Simulation summary

## amorphous GeO2, reaction Ge-O + H2O → Ge-OH + H-O of one molecule with one Ge-O bond, at one 1.76 Å bond picked as typical, with the attacked Ge bonded to 4 O, and the leaving O to 2 Ge at an angle of 126° to the bond, with the molecule beside it, before it reacts
r²SCAN+rVV10 results
remark: a learned potential made the glass; other bonds change too
distance from the attacked Ge to the leaving O: 1.76 Å
distance from the attacked Ge to the molecule's O: 3.96 Å
distance from the molecule's O to the transferred H: 0.98 Å
distance from the leaving O to the transferred H: 4.94 Å